Simulation summary

r2SCAN meta-GGA predicts that DyPdGe (space group Imm2, #44) has an intraband plasma frequency of 2.97 eV, an rms electron group velocity at E_F of 4.13 ×10⁵ m/s, a product of resistivity and mean free path of 27.6 ×10⁻¹⁶ Ω m², an ω_p,min of 2.04 eV, a plasma frequency along the direction where it is highest of 3.87 eV and a ρλ product along the best axis of 15.1 ×10⁻¹⁶ Ω m².